Simulation summary

With HSE06, we obtain for a substitutional Nb impurity at the Si site (NbSi) in beta-silicon nitride in P63/m (charge -1, spin 1, about Cs symmetry, nucleus: Nb with 5 N at 1.96 to 2.60 Å, part of the defect and with the most spin) (remark: transition-metal guests' couplings missed their lab check; the orbital term is left out, and may be large) a dipolar ⁹³Nb hyperfine coupling T (A∥ = A_iso + 2T) of 33.8 MHz.